Calculated properties

Q: What does PBE+D3(BJ) give for a neutral Sb-on-Se antisite (6-fold site) in rhombohedral Sb2Se3 (R-3m) (35-atom cell, Sb-rich) (remark: doubtful)?
A: The formation energy E_f is 0.87 eV.

Q: What does rev-vdW-DF2 give for a (100)-oriented tetragonal BaAl2Te4 surface (I422) (12.7 Å thick layer)?
A: The ionization energy is 5.45 eV.

Q: What does r²SCAN+D3(BJ) give for a 2D sheet of monoclinic ZrSn3S8 (C2/m) (2-layer stack)?
A: The mean NN distance is 2.562 angstrom, the out-of-plane distance between the outermost atoms is 8.936 angstrom and the average interlayer distance d is 5.970 angstrom.

Q: What does DFT-PBE give for the (100) surface of GeSc2Te4 (I-4m2) (5.9 Å film)?
A: The calculated energy gap is 0.81 eV.

Q: What does RPBE give for a (110)-oriented B2 NiAl surface (Pm-3m) (8.1 Å thick layer) (remark: doubtful: it includes the strain energy of another functional's geometry)?
A: The γ_surf is 1.36 J m⁻².

Q: What does rev-vdW-DF2 give for monoclinic MnPtS4 (P2/m)?
A: The magnetic moment per atom is 0.47 μ_B/atom.

Task: estimate the PBE0@PBE result for a (11-20)-oriented 2H-SiC surface (P6_3mc) (slab thickness 6.2 Å, H-passivated).
Answer: ionization energy 6.29 eV

Task: estimate the DFT-PBE result for a P_O center (site 2 of 3) in orthorhombic RhIr3O8 (Cmmm) (1-in-16 replacement) (remark: doubtful: it includes the strain energy of another functional's geometry).
Answer: substitutional energy 2.41 eV

Task: estimate the PBE0@PBE result for a 2D sheet of hexagonal MoSSe (P6_3mc) (3-layer stack) (remark: doubtful).
Answer: electron affinity 2.95 eV

Task: estimate the DFT-PBEsol result for a (11-20)-oriented rhombohedral Mg4TeSe3 surface (R3m) (4.3 Å thick layer) (remark: doubtful: it includes the strain energy of another functional's geometry).
Answer: γ_surf 0.43 J m⁻²

Q: What does DFT-r2SCAN give for a neutral V_Ge center in beta-MoGe2 (I4/mmm) (27-site supercell)?
A: The DOS within ~0.4 eV of E_F is 0.416 states/eV per atom.

Task: estimate the optB86b-vdW result for a 2D sheet of TaMo3Se8.
Answer: workfunction 5.49 eV